DFT results

Within r2SCAN, a Zn atom (bonded to 4 O; 3.90 Å from the defect) at interstitial H (charge +1; as a hydroxyl; nearest metals Ga at 2.6 Å, Zn at 2.7 Å, In at 2.7 Å, In at 3.0 Å and In at 3.0 Å) in InGaZnO₄ quenched into the amorphous state at 270 K ps⁻¹ (remark: such values missed their lab check; a learned potential made the glass; includes a lasting rearrangement of the glass) is found to have a quadrupole coupling C_Q of ⁶⁷Zn of 23.5 MHz and a field-gradient asymmetry η of 0.74. A Zn atom (bonded to 3 O; 2.96 Å from the defect) at interstitial H (charge -1; as a hydroxyl; nearest metals Ga at 2.4 Å, Zn at 2.5 Å, Zn at 2.5 Å, Zn at 2.6 Å and Zn at 3.0 Å) in amorphous GaZnO_x (Ga/Zn = 1/5) was studied in HSE06 on r²SCAN geometries (remark: such values missed their lab check; a learned potential made the glass; it may ionize in a larger cell; metals trap two of the electrons, and in HSE06 such forms are almost never as stable as charge +1; includes a lasting rearrangement of the glass), where its quadrupole coupling C_Q of ⁶⁷Zn equals 55.0 MHz. A Zn atom (neighbours O at 1.86, 1.91 and 1.97 Å; nearest metal Zn at 2.72 Å; 2.33 Å from the defect) at an O vacancy (charge +2; the missing O was bonded to 1 In, 1 Ga and 2 Zn; nearest metals Zn at 2.0 Å, Zn at 2.3 Å, In at 2.6 Å, Ga at 2.6 Å and In at 3.3 Å) in amorphous In-Ga-Zn oxide (In:Ga:Zn = 3:1:2) was studied in r2SCAN (remark: such values missed their lab check; a learned potential made the glass), where its quadrupole coupling C_Q of ⁶⁷Zn equals 49.5 MHz and its field-gradient asymmetry η equals 0.54. A Zn atom (bonded to 4 O; 3.79 Å from the defect) at an O vacancy (charge 0; the missing O was bonded to 2 In and 1 Zn; nearest metals In at 1.7 Å, Zn at 2.0 Å, In at 2.2 Å, In at 3.1 Å and Zn at 3.8 Å) in amorphous In-Zn oxide (In:Zn = 1:1) was studied in r2SCAN (remark: such values missed their lab check; a learned potential made the glass), where its quadrupole coupling C_Q of ⁶⁷Zn equals 19.8 MHz and its field-gradient asymmetry η equals 0.40. A Zn atom (bonded to 4 O; 2.67 Å from the defect) at an O vacancy holding one H (charge -1; as H on metal; the missing O was bonded to 1 In, 1 Ga and 1 Zn; nearest metals Zn at 1.5 Å, Ga at 1.6 Å, In at 2.4 Å, Ga at 3.1 Å and Zn at 3.3 Å) in amorphous multicomponent oxide with In, Ga and Zn cations in a mole ratio of 1:3:2 was studied in LAK on r²SCAN geometries (remark: such values missed their lab check; a learned potential made the glass; the structure isn't a minimum in HSE06; metals trap two of the electrons, and in HSE06 such forms are almost never as stable as charge +1), where its quadrupole coupling C_Q of ⁶⁷Zn equals -12.2 MHz. A Zn atom (bonded to 4 O; 3.10 Å from the defect) at an O vacancy holding one H (charge -1; as H on metal; the missing O was bonded to 2 In and 2 Zn; nearest metals Zn at 1.8 Å, In at 2.0 Å, In at 2.3 Å, Zn at 2.4 Å and Zn at 3.3 Å) in amorphous In-Zn oxide (In:Zn = 1:3) was studied in HSE06 on r²SCAN geometries (remark: such values missed their lab check; a learned potential made the glass; it may ionize in a larger cell; metals trap two of the electrons, and in HSE06 such forms are almost never as stable as charge +1), where its quadrupole coupling C_Q of ⁶⁷Zn equals 17.8 MHz. Within HSE06 on r²SCAN geometries, a Zn atom (bonded to 4 O; to 5 O without the defect; 3.98 Å from the defect) at an O vacancy (charge +2; the missing O was bonded to 1 In, 1 Ga and 1 Zn; nearest metals Zn at 2.0 Å, Ga at 2.5 Å, In at 2.5 Å, Zn at 3.2 Å and Ga at 3.6 Å) in amorphous multicomponent oxide with In, Ga and Zn cations in a mole ratio of 4:2:3 (remark: such values missed their lab check; a learned potential made the glass) is found to have a quadrupole coupling C_Q of ⁶⁷Zn of 31.2 MHz. A Zn atom (bonded to 3 O at 1.89 to 1.95 Å) in amorphous multicomponent oxide with In, Ga and Zn cations in a mole ratio of 1:1:2 (defect-free quenched configuration #4) was studied in LAK on r²SCAN geometries (remark: such values missed their lab check; a learned potential made the glass), where its quadrupole coupling C_Q of ⁶⁷Zn equals 51.4 MHz.